DFT results

Within r2SCAN+rVV10, the reaction O-H* + WF6 → O-WF5* + HF at a full inhibitor layer of (dimethylamino)trimethylsilane (bound by SiMe3(NMe2) + H* → SiC3H9* + C2H7N; 2.8 per nm²) on amorphous SiO2 with 4.1 OH/nm² (A = 1.45 nm² per cell) (remark: not checked against measurements; one patch of a glass that a learned potential made; the slab has a lower form) is found to have a ΔE_TS (vs. separated reactants) of 1.47 eV, an energy barrier with respect to the adsorbed state of 1.81 eV, a ΔE‡ shift of the TS level by the inhibitor (inhibited − uninhibited, best site on each) of 1.52 eV, a ΔE, separated reactants → adsorbed products of 0.47 eV and a net reaction energy with reactants and products at infinite separation of 0.94 eV.